An In atom (bonded to 5 O; 2.82 Å from the defect) at interstitial H (charge -1; as a hydroxyl; nearest metals Zn at 2.4 Å, Zn at 2.5 Å, In at 2.7 Å, In at 2.8 Å and In at 3.0 Å) in amorphous InZnO_x (In/Zn = 2/1) was studied in r2SCAN meta-GGA (remark: such values missed their lab check, which had only other elements; a learned potential made the glass; metals trap two of the electrons, and in HSE06 such forms are almost never as stable as charge +1; includes a lasting rearrangement of the glass; the sign means little, as η is near 1), where its ¹¹⁵In quadrupolar coupling constant C_Q equals 176 MHz and its electric-field-gradient (EFG) asymmetry η equals 0.94.

An In atom (bonded to 6 O; 3.91 Å from the defect) at an O vacancy with one H 3.4 Å away (charge -1; as H on metal; the missing O was bonded to 3 In and 1 Zn; the metals nearest to the vacant site are In at 1.7 Å, In at 2.0 Å, In at 2.4 Å, In at 2.5 Å and Zn at 3.7 Å) in amorphous InZnO_x (In/Zn = 5/1) was studied in LAK on r2SCAN geometries (remark: such values missed their lab check, which had only other elements; a learned potential made the glass; the structure isn't a minimum in HSE06; it may ionize in a larger cell; metals trap two of the electrons, and in HSE06 such forms are almost never as stable as charge +1), where its ¹¹⁵In quadrupolar coupling constant C_Q equals 330 MHz.